zinc-blende silicon carbide, Be replacing Si ($\mathrm{Be_{Si}}$), total spin moment of 1 μB in the -1 charge state and 0 μB in the -2 charge state by DD-r2SCAN + one-dimensional multiphonon theory with HSE06 coupling (remark: such values missed their lab check badly, and real capture can be far faster) → electron capture cross section by direct multiphonon emission at room temperature for the defect in charge state -1 7.8e-19 cm²
w-aluminum nitride, P replacing Al ($\mathrm{P_{Al}}$), overall spin moment 1 μB when the defect charge is +1, 0 μB when it is 0, metastable arrangement when it is +1 by r2SCAN + one-dimensional multiphonon theory with HSE06 coupling (remark: one charge is never the lowest (negative U); depends on where the coupling is taken; such values missed their lab check badly, and real capture can be far faster) → direct non-radiative multiphonon capture cross-section for holes at room temperature, defect initially in charge state 0 7e-18 cm²